We ran B2GP-PLYP-D3(BJ)//ωB97X-D3(BJ) on gaseous Pd(O2CH)⁺ (singlet, cation of: (formato)palladium) (remark: spin-contaminated) and found that its electronic energy difference (triplet minus singlet) is 0.28 eV.
When the gas-phase dissociative electron attachment e⁻ + Fe(dmbd) → Fe⁻ + dmbd (dmbd: 2,3-dimethylbutadiene) is calculated with PBE0-D3(BJ)//ωB97X-D3(BJ) (remark: not checked against measurements), the thermochemical threshold E_th(0 K) is 0.87 eV.
We ran PBE0-D3(BJ)/SMD//B3LYP-D4 with no outer waters and a literature proton hydration energy on the aqueous equilibrium [Ge(HPO4)(OH)3]⁻ + H2O ⇌ [Ge(HPO4)(OH)4]²⁻ + H⁺ (ligand, in any protonation state: phosphate) (remark: the same calculation in ωB97M-V/SMD missed its lab check; the method's mean absolute error on like measurements is 4.1 log units) and found that its −log K_a at 25 °C is 10.1.
When a P atom (bonded to 4 In at 2.55 to 2.56 Å; 2.3 Å into the InP from the interface) in a stack of coherent epitaxial film of In₀.₅Ga₀.₅As on the (001) surface of InP is calculated with HSE06 ΔSCF (remark: atoms' shifts narrowly missed their lab check; one small model of the interface; the alloy is an ordered stand-in), the P 2p BE shift (reference: mean peak position inside the InP) is -0.01 eV.